First-principles data

[EAM (force field)] NiFe (#166), (0001) biaxial strain, ε = -1.6%: E_strain = 7.040 meV atom⁻¹, mean biaxial stress (tension positive) = -6.909 GPa
[SevenNet-0 (machine-learned potential)] NbO2F (Amm2): formation energy per atom = -2.7 eV per atom
[SCAN] CuGaSn (#107): calculated bandgap energy = 0.0 eV
[DFT-r2SCAN] α-MnSO4: magnetic moment per atom = 0.0 μ_B/atom
[DFT-r2SCAN] RuWO5 (#38): density of states within about 0.2 eV of the Fermi energy = 0.236 states/eV per atom
[PBE+D3(BJ)] Ta3WS7Se (#156): formation energy per atom = -1.1 eV per atom
[DFT-HSE06] Hf2S3Se (#156), (0001) biaxial strain, ε = -3% (remark: doubtful: the step to a band edge, which was taken from another method's bands, may not hold here): calculated smallest direct gap = 1.927 eV
[DFT-PBEsol] Ga2TeSe, sheet (remark: without LO-TO splitting): highest-frequency Γ mode without LO–TO splitting = 297 cm-1